formula & space group & case & theory & remark & CBM effective mass [m_0] & observed \\
\hline
HgB$_2$C$_8$N$_8$ & P$\bar{3}$m1 & under an applied pressure of 1.5 GPa & rev-vdW-DF2 & - & 1.23 & - \\
AgHgSI & Pmma & +2.4% biaxial strain parallel to (001), zero out-of-plane strain & hybrid DFT (HSE06) & - & 0.26 & - \\
Cs$_2$TaOBr$_5$ & I4mm & - & DFT (PBEsol) & doubtful & 1.12 & - \\
Na6AsPS8 & Pm & -2% uniaxial strain along [001] & DFT (r2SCAN) & doubtful & 2.06 & - \\
C$_7$H$_8$N$_4$Te & P2$_1$ & biaxially strained by -2% in the (010) plane & rVV10 & doubtful & 4.07 & - \\
SrHfSn$_2$O$_6$ & F$\bar{4}$3m & - & r²SCAN+rVV10 & doubtful & 0.36 & - \\
ordered Sb$_2$Se$_{1.25}$S$_{0.25}$Te$_{1.5}$ & Cm & uniaxial [100] strain of +3% & r²SCAN+D3(BJ) & - & 0.14 & - \\
PtSnSe$_3$ & C2/m & applied [100]–[010] shear of +5.4% & GLLB-SC & - & 0.31 & - \\
tetragonal WO3 & P4/ncc & - & optB88-vdW & doubtful: the cell's symmetry or starting geometry may have kept it from a lower structure & 0.24 & WO3 (P21/c): electron mass 0.9 m_e (298 K, approximate value) \\
CsNaPo & P4/nmm & - & DFT (PBEsol) & - & 0.17 & - \\
ZnTiF6 & P-31c & - & DFT-LDA & - & 3.48 & - \\
Rb$_2$MoOCl$_5$ & I4mm & - & DFT (r2SCAN) & doubtful & 2.04 & - \\
ordered WTe$_{0.75}$Se$_{1.25}$ & Cm & - & r²SCAN+D3(BJ) & doubtful & 0.50 & - \\
C10H14O4Pt & P-1 & - & HSE06+D3(BJ) & doubtful & 2.59 & - \\
lanthanum orthoarsenate (LaAsO$_4$) & I4$_1$/amd & - & DFT (r2SCAN) & - & 0.57 & - \\
Cs$_2$PbTe$_2$ & Ibam & +2.4% biaxial strain parallel to (001), zero out-of-plane strain & hybrid DFT (HSE06) & doubtful & 1.19 & - \\